DFT results

In experiments on bulk GaN (cubic, F-43m), the band gap is 3.3 eV. When a (110)-oriented zinc blende GaN surface (F-43m) (11.1 Å thin film) is calculated with LDA, the calculated bandgap energy is 1.66 eV.